Calculated properties

Task: estimate the r²SCAN+rVV10 result for Ni_In in indium monoantimonide-I.
Answer: unpaired electron count at charge 0 1, unpaired electron count at charge -1 2, local magnetic moment on the Ni atom in charge state 0, within its PAW sphere 0.72 Bohr magnetons and local magnetic moment on the Ni atom in charge state -1, within its PAW sphere 0.94 Bohr magnetons

Task: estimate the r²SCAN (VASP) result for Ag interstitial at the (111) coherent twin boundary in germanium (space group Fd3̄m) (defect charge of +1) (remark: not checked against measurements).
Answer: E_seg at the most favorable fault site, negative for attraction to the fault -0.235 eV

Q: What does rev-vdW-DF2//r²SCAN+rVV10 give for the etch step *MoO + *F → MoOF(g) (the Mo is an adatom, and takes F from the terrace) on Mo(110) whose terrace holds 0.9 F atoms per nm² (lateral cell area of 1.12 nm²) (remark: not checked against measurements; a higher saddle may lie on the way)?
A: The Ea is 0.24 eV and the reverse barrier from the adsorbed products is 0.61 eV.

Task: estimate the harmonic transition-state theory on optB88-vdW//rev-vdW-DF2 result for the H₂* → 2 H* step over Rh(111) with ethylcyclopentadienyl (EtCp) preadsorbed at 2.5 ligands/nm² (simulation cell of 1.57 nm² in the surface plane) (remark: the same calculation in rev-vdW-DF2 missed its lab check on clean surfaces' barriers; an adsorbed state may be short-lived; it may split as it lands).
Answer: base-10 logarithm of the forward reaction rate constant in s⁻¹ at 200 °C 10.0, base-10 logarithm of the forward reaction rate constant in s⁻¹ at 300 °C 10.1 and base-10 logarithm of the forward reaction rate constant in s⁻¹ at 400 °C 10.2

Task: estimate the r²SCAN+rVV10 result for wurtzite GaN with Zn on 8.33% of the cation sites and Nb on 4.17% of the cation sites (stress-free, one quasi-random Ga42Zn4Nb2N48 cell).
Answer: mean qB(Ga) 1.67 e, mean qB(Zn) 1.12 e, mean qB(Nb) 2.37 e and mean qB(N) -1.65 e

Q: What does rev-vdW-DF2 give for an adlayer of SiH3 on Si-terminated NbSi2(10-12) (1.53 nm² cell) (remark: not checked against measurements)?
A: The mean energy of formation per adsorbate from SiH₄(g) and H₂(g) at 0.7 per nm² is -0.98 eV, the mean energy of formation per adsorbate from SiH₄(g) and H₂(g) at 2.6 per nm² is -0.96 eV, the mean energy of formation per adsorbate from SiH₄(g) and H₂(g) at 3.9 per nm² is -0.89 eV, the mean energy of formation per adsorbate from SiH₄(g) and H₂(g) at 5.2 per nm² is -0.83 eV, the mean energy of formation per adsorbate from SiH₄(g) and H₂(g) at 6.5 per nm² is -0.68 eV and the mean energy of formation per adsorbate from SiH₄(g) and H₂(g) at 7.8 per nm² is -0.55 eV.

Q: What does ωB97M-V without VV10//ωB97X-D3(BJ) give for gaseous OsO3F2 (name: difluorotrioxoosmium)?
A: The permanent electric dipole moment is 0.00 D.

Task: estimate the rev-vdW-DF2//r²SCAN+rVV10 result for the etch reaction 1/2 Cu2O(s) + HCOOH(g) → Cu(HCOO)(g) + 0.5 H2O(g) of solid Cu₂O (space group Pn-3m) (remark: only r2SCAN+rVV10 has a lab check's verdict).
Answer: overall reaction energy, normalized per atom removed 2.26 eV

Task: estimate the PBEsol ΔSCF on r²SCAN+rVV10 geometries result for an N atom (in a molecule with no bond to the surface; bonded to H, C and N; donating an H bond to O) of intact adsorbed 1,2,4-triazole on amorphous SiO2 with 4.1 Si-CH3 per nm² (coverage 0.69 per nm²) (remark: its lab check passed, but had no case like this; one small patch, and a learned potential made the glass).
Answer: N 1s XPS peak position on a binding-energy scale zeroed at the adsorbate-free surface's vacuum level and calibrated with one measured line 405.71 eV

Q: What does DD-PBE0 on HSE06 geometries give for B on Si's site next to O on N's site in beta-Si3N4 (space group P63/m) (charge -1, spin 1/2, on the N site with 3 Si at a mean 1.74 Å, about C1 symmetry, nucleus: Si with 4 N at 1.72 to 1.76 Å, 3.1 Å from the atom with the most spin) (remark: this charge is never the stable one)?
A: The spin density integrated over the atom's Voronoi cell is 0.025 electrons.

Task: estimate the CCSD(T)//ωB97X-D3(BJ) result for dissociative electron attachment to gas-phase WO₂(NH₂) producing WO₂⁻ and NH₂ (remark: not checked against measurements; spin-contaminated).
Answer: thermochemical threshold at 0 K 2.48 eV

Task: estimate the LAK + Boltzmann transport with a constant mean free path result for NiAs-type IrSn (space group P63/mmc) (r2SCAN structure) (remark: the same calculation in r2SCAN missed its lab check; a component's sign depends on the scattering that is assumed).
Answer: low-field Hall coefficient R0 for H ∥ a at T = 295 K -0.785 ×10⁻¹⁰ m³/C, ordinary Hall resistivity per unit field ρH/B at 295 K for weak B along c (negative for electron-like conduction) -0.770 ×10⁻¹⁰ m³/C and orientationally averaged weak-field ordinary Hall coefficient at 295 K -0.780 ×10⁻¹⁰ m³/C